DFT results

Formula & Method & Interfacial energy γ [J/m2] \\
\hline
TiC on a BAs(110) substrate & r2SCAN & 0.955 \\
Mo on a CdS(0001) substrate & r2SCAN & 0.830 \\
W on a CdSe(0001) substrate & r2SCAN & 1.74 \\
Ru$_2$Si on a ZnS(110) substrate & r2SCAN & 1.49 \\
Zr on ZnTe(001) & r2SCAN & -0.407 \\
Sb on a Ge(110) substrate & r2SCAN & 0.443 \\
Sc$_5$Si$_3$ on a Si(110) substrate & r2SCAN & 0.718 \\
CoSi2 on ZnSe(001) & r2SCAN & 1.56 \\